* Al at the Σ17 (530)[001] symmetric tilt grain boundary in bcc Mo, one solute atom per 0.87 nm²: PBEsol (remark: only its sign in r2SCAN was checked against measurements) Rice-Wang embrittlement energy per solute atom, signed negative for embrittlers and positive for cohesion enhancers, solute at its lowest-energy site on either fracture surface -1.11 eV
* N solute at the Σ5(210)[001] STGB in fcc Cu, Γ = 1/0.86 atoms/nm²: RPBE (remark: only its sign in r2SCAN was checked against measurements) solute-induced change in the work of separation per solute atom in the Rice-Wang model, solute staying where cleavage leaves it (negative = embrittling) -0.44 eV
* Cu_Si substitutional defect at the (112) symmetric [1-10]-tilt grain boundary in C11b WSi2, Γ = 1/0.82 atoms/nm²: PBEsol (remark: not checked against measurements) Rice-Wang embrittlement energy per solute atom, signed negative for embrittlers and positive for cohesion enhancers, solute at its lowest-energy site on either fracture surface 0.66 eV
* Ti substituting for Al at the (211) twin boundary in θ-CuAl2, one solute atom per 0.74 nm²: RPBE (remark: not checked against measurements) solute-induced change in the work of separation per solute atom in the Rice-Wang model, solute staying where cleavage leaves it (negative = embrittling) 1.11 eV
* N at the coincidence boundary between Ir (111) and TiN (001), area per solute 1.02 nm², supercell with 16:11 surface cells, rotation angle 4.3°, in-plane strains in TiN of 3.6% and 0.3%: PBEsol (remark: the same calculation in r2SCAN missed its lab check; an idealized interface, with no sites tried inside the TiN) effect of solute on work of separation, per solute atom, Rice-Wang (positive = cohesion-enhancing, negative = embrittling), TiN-side fracture surface carrying the solute 0.19 eV
* H at the coincidence interface of Ru(0001) with Ta-terminated WC-type TaN(0001), one solute atom per 1.01 nm², matched at 16:13 surface cells, rotated by 13.9°, TaN strained by 2.2% and 2.2%: PBEsol (remark: the same calculation in r2SCAN missed its lab check; an idealized interface, with no sites tried inside the TaN; the conductor would break within itself first) effect of solute on work of separation, per solute atom, Rice-Wang (positive = cohesion-enhancing, negative = embrittling), TaN-side fracture surface carrying the solute -1.21 eV
* Co at the coincidence interface of Ru(0001) with Ti(0001), one solute atom per 1.01 nm², matched at 16:13 surface cells, rotated by 13.9°, Ti strained by 2.2% and 2.2%: PBEsol (remark: the same calculation in r2SCAN missed its lab check; an idealized interface, with no sites tried inside the Ti; the conductor would break within itself first) Rice-Wang change in work of separation per solute atom, solute on the Ru fracture surface (negative if embrittling) 0.38 eV
* B interstitial at the coincidence-site-lattice interface between NiAl(110) and O-terminated α-SiO2(0001) (quartz), area per solute 1.74 nm², supercell with 15:8 surface cells, rotation angle 30°, in-plane strains in SiO2 of 2.9% and 0.8%: r2SCAN (remark: this method missed its lab check; an idealized interface, with no sites tried inside the SiO2; the partner has distorted; the fracture surfaces are metastable; the conductor would break within itself first; the bare oxygen-rich face may have a lower form) effect of solute on work of separation, per solute atom, Rice-Wang (positive = cohesion-enhancing, negative = embrittling), NiAl-side fracture surface carrying the solute 0.21 eV, ΔW_sep (solute on the NiAl fracture surface) 0.02 J/m^2
* P at the coincidence interface of Ru(0001) with N-terminated TiN(111), one solute atom per 1.01 nm², matched at 16:13 surface cells, rotated by 13.9°, TiN strained by 0.3% and 0.3%: r2SCAN (remark: this method missed its lab check; an idealized interface, with no sites tried inside the TiN) Rice-Wang change in work of separation per solute atom, solute on the Ru fracture surface (negative if embrittling) -1.82 eV, change in ideal work of separation per area, solute remaining on the Ru surface -0.29 J/m^2
* Cu at the coincidence interface of Mo(110) with Ti-terminated TiN(111), one solute atom per 0.98 nm², matched at 14:13 surface cells, rotated by 0.8°, TiN strained by 0.2% and -2.7%: RPBE (remark: the same calculation in r2SCAN missed its lab check; an idealized interface, with no sites tried inside the TiN) effect of solute on work of separation, per solute atom, Rice-Wang (positive = cohesion-enhancing, negative = embrittling), TiN-side fracture surface carrying the solute -0.67 eV
* interfacial Cl at coincident Mo(110)/Ti(0001), 1 solute per 1.05 nm², 15:14 surface unit cell match, twist angle 0.4°, Ti strain 1.4% and -0.6%: RPBE (remark: the same calculation in r2SCAN missed its lab check; an idealized interface, with no sites tried inside the Ti; the partner has distorted; a lower, rearranged form isn't counted; the host has moments that may be an artifact) Rice-Wang change in work of separation per solute atom, solute on the Ti fracture surface (negative if embrittling) -5.07 eV
* substitutional Ru on the Sc site at the Σ5 (310)[001] symmetric tilt grain boundary in L1₂-ordered Al3Sc, Γ = 1/1.06 atoms/nm²: PBEsol (remark: not checked against measurements) Rice-Wang embrittlement energy per solute atom, signed negative for embrittlers and positive for cohesion enhancers, solute at its lowest-energy site on either fracture surface -0.30 eV
* Sb substituting for Si at the Σ3 (112)[1-10] symmetric tilt grain boundary in fluorite CoSi2, one solute atom per 1.04 nm²: RPBE (remark: not checked against measurements; the fracture surfaces are metastable) solute-induced change in the work of separation per solute atom in the Rice-Wang model, solute staying where cleavage leaves it (negative = embrittling) -1.51 eV
* NiAl(110)/3C-SiC(111) CSL heterointerface (Si-terminated SiC) with interstitial F, area per solute 1.16 nm², supercell with 10:14 surface cells, rotation angle 10.9°, in-plane strains in SiC of 1.4% and -0.6%: r2SCAN (remark: this method missed its lab check; an idealized interface, with no sites tried inside the SiC) effect of solute on work of separation, per solute atom, Rice-Wang (positive = cohesion-enhancing, negative = embrittling), NiAl-side fracture surface carrying the solute -0.96 eV, ΔW_sep (solute on the NiAl fracture surface) -0.13 J/m^2
* Zr in hcp Ru at the symmetric tilt grain boundary with boundary plane (10-12) and rotation axis [1-210], Γ = 1/0.69 atoms/nm²: PBEsol (remark: only its sign in r2SCAN was checked against measurements) solute-induced change in the work of separation per solute atom in the Rice-Wang model, solute staying where cleavage leaves it (negative = embrittling) -0.21 eV
* O at the coincidence interface of Ir(111) with O-terminated α-quartz SiO2(0001), one solute atom per 0.83 nm², matched at 13:4 surface cells, rotated by 13.9°, SiO2 strained by -0.4% and -0.4%: RPBE (remark: the same calculation in r2SCAN missed its lab check; an idealized interface, with no sites tried inside the SiO2; the partner has distorted; the fracture surfaces are metastable; the bare oxygen-rich face may have a lower form) Rice-Wang change in work of separation per solute atom, solute on the Ir fracture surface (negative if embrittling) -1.06 eV